WO3 (P4/nmm); DFT (PBE) (remark: without LO-TO splitting); maximum zone-center phonon frequency (no LO-TO splitting) 1027 1/cm